Simulation summary

Calculations on BiNa2RbBr6 (space group No. 146) with PET-MAD-S 1.6 (machine-learned potential) yield an atomic volume of 35 Å³ per atom. With HSE06, we obtain for Cu2Ni (space group No. 139) (-2.4% uniaxial strain along [110], other dimensions held) a calculated electronic band gap of 0.0 eV. Calculations on ordered ZnS0.4Te0.6 (space group No. 119) with PBEsol+D3(BJ) yield an atomic volume of 23 Å³ per atom. Calculations on Sn4Au2Pd (space group No. 166) (+1% uniaxial strain along [0001]) with optB88-vdW yield a density of states within about 0.2 eV of the Fermi energy of 0.452 states/eV per atom, a strain energy per atom of 0.207 meV/atom and an applied uniaxial stress (σ > 0 for tension) of 0.344 GPa. Calculations on LaAuCdSb2 (space group P3m1) (on the lattice of LaAuZnSb2) with HSE06 (remark: without LO-TO splitting) yield a highest optical phonon frequency at Γ of 168 1/cm. With r²SCAN, we obtain for Ca2PbTe3 (space group P-3m1) an atomic volume of 34 Å³ per atom. Calculations on RhNaCs2Cl6 (space group No. 225) with r²SCAN yield a lowest zone-center optical phonon frequency (negative if imaginary) of 54.15 1/cm, an orientationally averaged electronic relative permittivity ε_r,∞ of 3.161, an orientationally averaged refractive index in the long-wavelength limit of 1.778 and a birefringence Δn (n_e − n_o) of 0.000. With r²SCAN, we obtain for SnCuYSe3 (space group No. 40) an atomic volume of 25 Å³ per atom.